First-principles data

[r²SCAN] RuSi (ruthenium monosilicide) (Pm-3m), (123)[-1-11] shear loading, all other σ_ij = 0 (remark: past the first instability in r2SCAN): separation of the neighboring ruthenium atoms pulled apart most when sheared to 17.5% strain = 3.160 Å, separation of the neighboring ruthenium atoms pulled apart most when sheared to 21% strain = 3.223 Å, separation of the neighboring ruthenium atoms pulled apart most when sheared to 24.5% strain = 3.288 Å